compound, symmetry, system, theory, remark, substitution energy [eV]
BaPd5, "P6/mmm, hexagonal", "Cs substitutional on Ba, 1 out of 6", GGA-PBEsol, -, 3.10
Ga3AlN2As2, "P3m1, trigonal", "Se substitutional on As (next to 1 Al and 3 Ga), 1 out of 8", r2SCAN meta-GGA, doubtful: it includes the strain energy of another functional's geometry, -0.36
Pb6STe5, "P-1, triclinic", "Ga substitutional on Pb (next to 1 S and 5 Te), 1 out of 12", r2SCAN+SOC, doubtful: it includes the strain energy of another functional's geometry, 0.61
zinc-blende beryllium monosulfide, -, "Si substitutional on Be, 1 out of 27", r2SCAN+rVV10, doubtful: it includes the strain energy of another functional's geometry, 5.29
TiMoAuAl, Pmmm, "Hf substituting for Ti, 1 in 8", r2SCAN meta-GGA, -, 0.29
orthorhombic CZSiS, -, "Ga substitutional on Zn, 1 out of 4", HSE06 hybrid DFT, -, 1.69
Pb2SnS2Se, "Pm, monoclinic", "Br substitutional on S (site 4 of 4), 1 out of 8", DFT-LDA, doubtful: it includes the strain energy of another functional's geometry, -0.08
Ba2Ir3O8, "C2/m, monoclinic", "F substitutional on O (site 2 of 3), 1 out of 16", vdW-DF, doubtful: it includes the strain energy of another functional's geometry, -0.66
monoclinic disilver carbonate, -, "Ir substitutional on Ag, 1 out of 12", r2SCAN+rVV10, -, 2.85
Fe2AgS3, "Cmce, orthorhombic", "Cd substitutional on Ag, 1 out of 4", r2SCAN meta-GGA, -, -0.46
Ga4N2PAs, "Pm, monoclinic", "Mg substitutional on Ga (site 1 of 4), 1 out of 16", SevenNet-0 (machine-learned potential), -, -0.29
BaPtAs2O8, "C2/m, monoclinic", "Sb substitutional on As, 1 out of 6", r2SCAN meta-GGA, doubtful: two programs disagree under PBEsol, 0.92
Zn4S3Te, Amm2, "P substituting for Te, 1 in 4", GGA-PBEsol, -, 0.55
1T-titanium disulphide, -, "La substitutional on Ti, 1 out of 9", MS1, doubtful: it includes the strain energy of another functional's geometry, 0.84
TaAl2, "Pnma, orthorhombic", "Ti substitutional on Ta, 1 out of 8", r2SCAN+rVV10, -, -0.55
TiRu6Al5, "C2/m, monoclinic", "In substitutional on Al (site 1 of 3), 1 out of 15", GGA-PBEsol, -, 1.86
Ge10Si5C, "Pm, monoclinic", "P substitutional on Ge (site 3 of 10), 1 out of 20", r2SCAN+SOC, doubtful: it includes the strain energy of another functional's geometry, -0.09
Cr3C2, Cmcm, "Cu substituting for Cr (site 1 of 2), 1 in 18", PET-OMat-S (machine-learned potential), -, 2.20
NaTlS3, Cm, "As substituting for S (next to 2 S), 1 in 18", HSE06 hybrid DFT, doubtful: it includes the strain energy of another functional's geometry, 0.07
Sr3InCrO6, R-3c, "Tl substituting for In, 1 in 4", r2SCAN+rVV10, not the ground state, 2.50
Fe5Al2Si, "Fmmm, orthorhombic", "Ga substitutional on Si, 1 out of 4", GGA-PBEsol, -, 1.40
rutile-type ruthenia, -, "F substitutional on O, 1 out of 16", SevenNet-l3i5 (machine-learned potential), -, -0.73
Hf2NbVN4, "P3m1, trigonal", "C substitutional on N (next to 3 Nb and 3 V), 1 out of 16", r2SCAN meta-GGA, -, 1.20
Cu2GeS2Te, "Imm2, orthorhombic", "N substitutional on S, 1 out of 10", DFT-LDA, doubtful: it includes the strain energy of another functional's geometry, 1.47
Sn2AsTe, "R3m, rhombohedral", "Ge substitutional on As, 1 out of 7", HSE06 hybrid DFT, -, 0.61
TiSi2-type RuAl2, -, "Os substitutional on Ru, 1 out of 8", r2SCAN+SOC, -, 0.47
skippenite (Bi2Se2Te), "R-3m, rhombohedral", "Ta substitutional on Bi, 1 out of 14", HSE06 hybrid DFT, doubtful: it includes the strain energy of another functional's geometry, 0.35
Ba3Sr4O7, "Immm, orthorhombic", "Se substitutional on O (site 4 of 4), 1 out of 14", r2SCAN+D3(BJ), -, 2.47
MgPtPdAu, Pmmm, "Pb substituting for Mg, 1 in 8", GGA-PBEsol, -, 1.30
MnFeAl2, "I-4m2, tetragonal", "Ge substitutional on Al (site 2 of 2), 1 out of 18", GGA-PBEsol, -, 0.14
cubic dimagnesium germanide, -, "Be substitutional on Mg, 1 out of 32", r2SCAN+SOC, -, 1.58
YPd6Cu6, "C2/m, monoclinic", "Cd substitutional on Pd (site 3 of 3), 1 out of 12", PET-OMat-S (machine-learned potential), -, 0.07